Computed values

We ran LC-ωPBE-D3(BJ)/SMD//B3LYP-D4 on the aqueous cleavage of the Si-Ge bond of Si(OH)3-GeH3 (a cluster model of SiGe) by water (helped by H3PO4) (3 further explicit waters, etchant at 1 mol/L, associative path) (remark: this method missed its lab check) and found that its Gibbs free energy of the product complex relative to the separated reactants at 25 °C is -65.6 kJ mol⁻¹.
We ran ωB97M-V/C-PCM//B3LYP-D4 on the breaking of the W-O bond in a cluster model of WO3, WO2(OH)-OWO2OH, on reaction with HF2⁻ in the aqueous phase (3 further explicit waters, etchant at 1 mol/L, a path on which the metal first binds the new group) (remark: this method missed its lab check; includes the metal's uptake of water; the metal may hold too few waters; forms with a further bridge, which can be much lower, were left out) and found that its Gibbs free energy of the product complex relative to the separated reactants at 25 °C is -133.8 kJ mol⁻¹.
We ran LC-ωPBE-D3(BJ)/SMD//B3LYP-D4 on the breaking by F⁻ in the presence of NH4⁺, in water, of the Si-Si bond of an edge SiH2-Si on a ten-atom silicon cage capped with H (a (100)-face cluster model of silicon) (3 further explicit waters, etchant at 1 mol/L, its parts already together, associative path) (remark: this method missed its lab check) and found that its Gibbs free energy of the product complex relative to the separated reactants at 25 °C is 1.5 kJ mol⁻¹.
We ran PBE0-D3(BJ)/SMD//B3LYP-D4 on the breaking of the Ti-O bond in a cluster model of TiO2, Ti(OH)3-OTi(OH)3, on reaction with HF2⁻ in the aqueous phase (4 further explicit waters, etchant at 1 mol/L, a path on which the metal first binds the new group) (remark: this method missed its lab check; includes the metal's uptake of water; the metal may hold too few waters; forms with a further bridge, which can be much lower, were left out) and found that its Gibbs free energy of the product complex relative to the separated reactants at 25 °C is -25.5 kJ mol⁻¹.
When Sn–O bond cleavage in Sn(OH)3-OSn(OH)3 (a cluster model of SnO2) by HF in aqueous solution (1 further explicit water, etchant at 1 mol/L, a path on which the metal first binds the new group) is calculated with LC-ωPBE-D3(BJ)/SMD//B3LYP-D4 (remark: this method missed its lab check; includes the metal's uptake of water; the metal may hold too few waters; forms with a further bridge, which can be much lower, were left out), the Gibbs free energy of the product complex relative to the separated reactants at 25 °C is -31.9 kJ mol⁻¹.
When Si–O bond scission in Si(CH3)(OH)2–OH (low-k SiCOH cluster model) by HF together with H3O⁺ in water (3 further explicit waters, etchant at 1 mol/L, its parts already together, associative path) is calculated with PBE0-D3(BJ)/SMD//B3LYP-D4 (remark: this method missed its lab check), the Gibbs free energy of the product complex relative to the separated reactants at 25 °C is -12.5 kJ mol⁻¹.
When the aqueous cleavage of the Zn-O bond of Zn(OH)(H2O)2-OIn(OH)2(H2O) (a cluster model of an oxide of In, Ga, Zn or Sn, such as IGZO or ITO) by H2O2 (keeping its O-O bond) (3 further explicit waters, etchant at 1 mol/L, a path on which the metal first binds the new group) is calculated with r2SCAN-D4/SMD//B3LYP-D4 (remark: this method missed its lab check; includes the metal's uptake of water; the metal may hold too few waters; forms with a further bridge, which can be much lower, were left out), the Gibbs free energy of the product complex relative to the separated reactants at 25 °C is -15.9 kJ mol⁻¹.
When the aqueous cleavage of the Si-B bond of Si(OH)3-BH3⁻ (a cluster model of boron-doped silicon) by F⁻ (3 further explicit waters, etchant at 1 mol/L, dissociative path) is calculated with DLPNO-CCSD(T)/CBS//B3LYP-D4 plus ωB97M-V/SMD solvation (remark: this method missed its lab check; continuum solvation is poor at so high a charge), the Gibbs free energy of the product complex relative to the separated reactants at 25 °C is -71.6 kJ mol⁻¹.
When hydrolytic Si–N scission by the acid H3O⁺(aq) in a SiF3-N(SiH3)2 cluster representing silicon nitride (1 further explicit water, etchant at 1 mol/L, associative path) is calculated with ωB97M-V/SMD//B3LYP-D4 (remark: this method missed its lab check; with so few waters the separated reactants lie too high, so the etchant seems too reactive), the Gibbs free energy of the product complex relative to the separated reactants at 25 °C is -9.4 kJ mol⁻¹.
When the wet-etch step in which water cleaves the Sn-O bond of Sn(OH)3-OSi(OH)3 (cluster model of Sn silicate) (3 further explicit waters, in pure water, hydrolysis) is calculated with ωB97M-V/SMD//B3LYP-D4 (remark: this method missed its lab check; includes the metal's uptake of water; the metal may hold too few waters; forms with a further bridge, which can be much lower, were left out), the Gibbs free energy of the product complex relative to the separated reactants at 25 °C is -29.0 kJ mol⁻¹.
When Si–O bond cleavage in Si(OH)F2-OSiH3 (a cluster model of SiO2) by H3PO4 in aqueous solution (no further explicit waters, etchant at 1 mol/L, associative path) is calculated with PBE0-D3(BJ)/SMD//B3LYP-D4 (remark: this method missed its lab check), the Gibbs free energy of the product complex relative to the separated reactants at 25 °C is 31.7 kJ mol⁻¹.
We ran LC-ωPBE-D3(BJ)/SMD//B3LYP-D4 on the breaking of the Si-Ge bond in a cluster model of SiGe, Si(OH)3-GeH3, on reaction with NH2O⁻ in the aqueous phase (3 further explicit waters, etchant at 1 mol/L, associative path) (remark: this method missed its lab check) and found that its Gibbs free energy of the product complex relative to the separated reactants at 25 °C is -96.1 kJ mol⁻¹.
We ran LC-ωPBE-D3(BJ)/SMD//B3LYP-D4 on Ti silicate Ti-O scission by HF with H3O⁺ (aqueous, cluster model TiF3-OSi(OH)3) (3 further explicit waters, etchant at 1 mol/L, its parts already together, a path on which the metal first binds the new group) (remark: this method missed its lab check; includes the metal's uptake of water; the metal may hold too few waters; forms with a further bridge, which can be much lower, were left out) and found that its Gibbs free energy of the product complex relative to the separated reactants at 25 °C is -25.9 kJ mol⁻¹.
We ran PBE0-D3(BJ)/SMD//B3LYP-D4 on the aqueous cleavage of the Si-Ge bond of SiH-Ge at a corner of a ten-atom cage cut from silicon and capped with H, as on a (111) face, with Si elsewhere (a cluster model of SiGe) by F⁻ (3 further explicit waters, etchant at 1 mol/L, associative path) (remark: this method missed its lab check) and found that its Gibbs free energy of the product complex relative to the separated reactants at 25 °C is 37.0 kJ mol⁻¹.
We ran PBE0-D3(BJ)/SMD//B3LYP-D4 on Si–O bond cleavage in Si(OH)2F-OSi(OH)3 (a cluster model of SiO2) by HF in aqueous solution (6 further explicit waters, etchant at 1 mol/L, associative path) (remark: this method missed its lab check) and found that its Gibbs free energy of the product complex relative to the separated reactants at 25 °C is 7.0 kJ mol⁻¹.
When the F⁻-assisted reaction Si(OSiH3)3-OH + H2O (aq, Si-O cleavage, SiO2 cluster model) (3 further explicit waters, etchant at 1 mol/L, associative path) is calculated with r2SCAN-D4/SMD//B3LYP-D4 (remark: this method missed its lab check), the Gibbs free energy of the product complex relative to the separated reactants at 25 °C is 15.2 kJ mol⁻¹.
We ran ωB97M-V/C-PCM//B3LYP-D4 on the aqueous cleavage of the Mo-O bond of MoO2(OH)-OMoO2OH (a cluster model of MoO3) by two HF (3 further explicit waters, etchant at 1 mol/L, its parts already together, a path on which the metal first binds the new group) (remark: this method missed its lab check; includes the metal's uptake of water; the metal may hold too few waters; forms with a further bridge, which can be much lower, were left out) and found that its Gibbs free energy of the product complex relative to the separated reactants at 25 °C is -47.0 kJ mol⁻¹.
When the oxidative attack of H2SO5 on the Si–Ge bond of the SiH(GeH3)(OH)–GeH3 cluster model of SiGe in water (3 further explicit waters, etchant at 1 mol/L, its parts already together, multistep oxidation) is calculated with r2SCAN-D4/SMD//B3LYP-D4 (remark: this method missed its lab check), the Gibbs free energy of the product complex relative to the separated reactants at 25 °C is -433.8 kJ mol⁻¹.
When the attack of HF(aq) that breaks the Si–N bond of SiF3-NHSiH3 (a cluster representing silicon nitride) (2 further explicit waters, etchant at 1 mol/L, associative path) is calculated with r2SCAN-D4/SMD//B3LYP-D4 (remark: this method missed its lab check), the Gibbs free energy of the product complex relative to the separated reactants at 25 °C is -64.7 kJ mol⁻¹.